DFT results

According to HSE06, Ti on Hf's site in HfO2 (space group Pca21) (net spin 1 μB at charge +1 and 0 μB at charge 0) (remark: the same atoms are lower as another defect) has a total mass-weighted distortion ΔQ (+1/0) of 3.13 amu^½ Å and a maximum atomic displacement between charge states +1 and 0 of 0.24 angstrom.
At the HSE06 level, Te on O's site in alpha-quartz SiO2 (space group P3221) (net spin 2 μB at charge +2 and 1 μB at charge +1, in a metastable form at charge +1) shows a total mass-weighted distortion ΔQ (+2/+1) of 3.41 amu^½ Å and a maximum atomic displacement between charge states +2 and +1 of 0.24 angstrom.